Simulation summary

FeRhNi2 (space group P4/mmm, no. 123)
functional: PBEsol+DMFT
calculated band gap: 0.00 eV

Al8N2P4SbAs (space group Fmm2, no. 42), +4.5% uniaxial strain along [001]
functional: mBEEF
remark: doubtful: so small a gap may close between the k-points
calculated band gap: 0.06 eV

CsGaCl3 (space group Fm-3m, no. 225)
functional: r2SCAN+D3(BJ)
calculated band gap: 2.01 eV

PbBPO5 (space group P3121, no. 152), +1.2% biaxial strain in the (10-10) plane
functional: LDA
calculated band gap: 4.24 eV

BiSc5Se6Te3 (space group P3m1)
functional: HSE06+D3
calculated band gap: 1.45 eV

MgGa2SnN4 (space group Amm2)
functional: HSE06
calculated band gap: 1.31 eV

ZrSnPtS6 (space group P3m1)
functional: HSE06+D3
calculated band gap: 1.41 eV

ordered TiBr1.5Cl0.5I (space group Pm, no. 6)
functional: vdW-DF3-opt1
calculated band gap: 0.16 eV